Experiment gives LiTaO3 (R3c) an electronic permittivity of 4.73 (single crystal, at 500 nm, in the basal plane, square of index near 500 nm, not long-wavelength limit) and a refractive index of 2.18.
Task: estimate the DFT-PBEsol result for lithium tantalate in P1̄.
Answer: average electronic part of the relative permittivity 3.855 and orientationally averaged refractive index in the long-wavelength limit 1.964

Task: estimate the PET-MAD-S 1.6 (machine-learned potential) result for FrPtH₂ in Cmcm.
Answer: maximum zone-centre vibrational frequency of the computational cell 1625 1/cm

Q: What does DFT-PBEsol give for PbCoCu2O4 in P4/mmm?
A: The E_form is -0.69 eV atom⁻¹.

Q: What does DFT-HSE06 give for ZrTi2AgN in P4/mmm (-1% uniaxial strain along [110])?
A: The atomic volume is 15.1 Å³ per atom.

Q: What does DFT-r2SCAN give for LaFe₂Ge₂ in I4/mmm (under uniaxial strain of +1.6% in the [100] direction, other dimensions fixed)?
A: The DOS near E_F (about ±0.2 eV) is 0.667 states/eV per atom, the strain-induced change in total energy is 2.952 meV atom⁻¹ and the σ (uniaxial, tension positive) is 3.464 GPa.

Q: What does DFT-PBEsol give for Cs₆OTe₂ in Fm3̄m?
A: The lowest zone-center optical phonon frequency (negative if imaginary) is 21.05 1/cm, the average electronic part of the relative permittivity is 4.773, the average κ_L at 300 K is 0.349 W/(m·K), the average lattice thermal conductivity of the isotopically pure crystal at 300 K is 0.349 W/(m·K), the orientationally averaged refractive index in the long-wavelength limit is 2.185 and the signed birefringence (n_ε − n_ω) is 0.000.

Task: estimate the DFT-HSE06 result for CuCdAlS₃ in Cm.
Answer: calculated min. direct gap 1.948 eV

Task: estimate the GFN1-xTB (tight binding) result for Ga2Al3As5 in Cm.
Answer: lowest zone-center optical phonon frequency (negative if imaginary) 54.21 1/cm